Simulation summary

[r²SCAN+rVV10] Zr4S6SeTe [P3m1]: density of states within about 0.4 eV of the Fermi level = 0.231 states/eV per atom
[AM05] CuCoSnSe4 [Imma], +3% biaxial strain in the (001) plane: density of states within about 0.4 eV of the Fermi level = 0.444 states/eV per atom
[r²SCAN+SOC] Au8Zn2Al [C2/m]: density of states within about 0.4 eV of the Fermi level = 0.264 states/eV per atom
[r²SCAN+rVV10] Pd4CoNiIn6 intermetallic [I4/mmm]: density of states within about 0.4 eV of the Fermi level = 0.331 states/eV per atom, spin polarisation near the Fermi level = -12.96 %, largest spin moment on one atom = 1.575 μB
[DFT-PBEsol] Mn13Fe3 intermetallic [Amm2], -2.4% biaxial strain in the (100) plane (remark: doubtful): density of states within about 0.4 eV of the Fermi level = 1.234 states/eV per atom, spin polarisation near the Fermi level = -9.35 %, largest spin moment on one atom = 1.299 μB, energy relative to the unstrained cell = 13.04 meV/atom, mean in-plane stress, positive in tension = -8.623 GPa
[DFT-PBEsol] Cu3TeF8 [C222]: density of states within about 0.4 eV of the Fermi level = 0.526 states/eV per atom, spin polarisation near the Fermi level = -61.49 %, largest spin moment on one atom = 0.305 μB
[PBEsol+D3] Sr2Ge3Se8 [C2/m]: density of states within about 0.4 eV of the Fermi level = 0.304 states/eV per atom
[WC] VNiPd intermetallic [Pmmn], on the lattice of NbNiPd: density of states within about 0.4 eV of the Fermi level = 1.048 states/eV per atom